DFT results

Ni4AgSb (C2/m)
functional: r2SCAN
theoretical band gap: 0.0 eV